Computed values

[hybrid DFT (HSE06)] Sc3GaN4 [Pmmm], silicon-on-nitrogen substitution (site 4 of 5), 6.25% Si doping: theoretical energy separation between the highest filled and lowest empty states = 0.000 eV
[DFT-PBEsol] wurtzite MgSe [P63mc], Rh substituting for Mg, 1 in 24: theoretical energy separation between the highest filled and lowest empty states = 0.738 eV
[hybrid DFT (HSE06)] H2CuSe2O6 [P21/c], aluminum-on-copper substitution, 1/4 substitution (remark: not the ground state): theoretical energy separation between the highest filled and lowest empty states = 0.032 eV, total spin magnetic moment of the cell = 2 μB, maximum atom-resolved spin moment = 0.618 μB
[GW (G0W0@r2SCAN)] 3C-silicon carbide [F-43m], iron-on-silicon substitution, 1/27 substitution: theoretical energy separation between the highest filled and lowest empty states = 0.796 eV